{"formula": "hcp Hf", "sg": "P6_3/mmc, No. 194", "case": "(0001) facet", "xc": "DFT (r2SCAN)", "remark": "on (0001), with the saddle 0.46 eV below the gas", "H2O dissociation barrier starting from the gas-phase molecule at the r2SCAN level [eV]": 0.00}